Calculated properties

Within r2SCAN meta-GGA, tetragonal Nb₂ReZn (P4/mmm) is found to have a cell volume per atom of 16.1 Å^3/atom.
Within DFT (PBEsol), tetragonal NaSr₂SbO (P4/mmm) (remark: without LO-TO splitting) is found to have a highest-frequency Γ mode without LO–TO splitting of 305 cm⁻¹.